Calculated properties

According to N12, Pd₃Si₄ [C2/m] (-1% (001) biaxial strain) has a DOS within ~0.2 eV of EF of 0.335 states/eV per atom.
According to PBEsol, IrNi3 [C2/m] has a DOS within ~0.2 eV of EF of 1.556 states/eV per atom, an avg. Fermi velocity vF of 2.142 10⁵ m/s, a spin polarisation near the Fermi level of -14.73 % and a largest on-site spin moment of 0.534 Bohr magnetons.
According to PBEsol, YCoIr4 [Cmmm] (at 10 GPa) has a DOS within ~0.2 eV of EF of 1.271 states/eV per atom.
According to vdW-DF3-opt2, A15 Nb3Pt [Pm-3n] (-1% biaxial strain in the (110) plane) has a DOS within ~0.2 eV of EF of 1.287 states/eV per atom.
According to r2SCAN, MoNbGe₂ [P6̄m2] (at a pressure of 5 GPa) has a DOS within ~0.2 eV of EF of 1.275 states/eV per atom and an avg. Fermi velocity vF of 2.721 10⁵ m/s.
According to r2SCAN, Ga₂NAs [R3m] (+0.8% (0001) biaxial strain) has a DOS within ~0.2 eV of EF of 0.109 states/eV per atom, a strain energy of 1.356 meV atom⁻¹ and a direction-averaged in-plane stress σip (positive for tension) of 1.562 GPa.
At the PBEsol level, NbMoCr₃C₂ [Cm] (remark: doubtful: the average over energy may be far from the value at the Fermi level itself, and can even change the other way) shows a DOS within ~0.2 eV of EF of 0.648 states/eV per atom.
According to rev-vdW-DF2, AsS₂ [P6₃/mmc] has a DOS within ~0.2 eV of EF of 0.573 states/eV per atom and an energy per atom referenced to the C2/m structure of 330.9 meV atom⁻¹.
According to PBEsol, Ag₄Bi [C2/m] has a DOS within ~0.2 eV of EF of 0.263 states/eV per atom, an isotropic shear modulus μ (Hill approximation) of 19.49 GPa, a polycrystalline Young's modulus (Hill) of 54.70 GPa, a Voigt-Reuss-Hill Poisson ratio ν_VRH of 0.403, an aggregate compressional wave velocity VP of 3.281 km s⁻¹ and a transverse sound velocity vt of the polycrystalline aggregate of 1.322 km s⁻¹.
At the r2SCAN+D3(BJ) level, PtNb₂S₄Se₂ [C2/m] shows a DOS within ~0.2 eV of EF of 0.169 states/eV per atom.
According to LDA (VWN), NiAs-type IrSn ((112̄0)-plane biaxial strain: +1.5%, cell clamped out of plane) has a DOS within ~0.2 eV of EF of 0.410 states/eV per atom and an avg. Fermi velocity vF of 7.430 10⁵ m/s.
At the MS1 level, Ti₆CuGa₂ [P6̄2m] shows a DOS within ~0.2 eV of EF of 1.010 states/eV per atom.